Calculated properties

Calculations on the reaction SiHCl3(g) → SiHCl2* + Cl* (dissociative adsorption) at two bonded surface atoms (bare Si and bare Si) on otherwise H-covered Si(110) (1.25 nm² cell) with transition-state theory on HSE06-D3(BJ)//r2SCAN+rVV10 with a ωB97M-V cluster correction (remark: r2SCAN+rVV10 missed its lab check on barriers) yield a log10 of the surface reaction rate constant in s⁻¹, starting from the adsorbed state, at 800 °C of 10.7 and a log10 of the surface reaction rate constant in s⁻¹, starting from the adsorbed state, at 1000 °C of 10.8.